First-principles data

HSE gives WHfSTe₃ (space group P3̄m1) a calculated band gap of 0.0 eV.
GW (G0W0@PBE) gives LaYO3 (space group P3m1) a calculated band gap of 5.7 eV.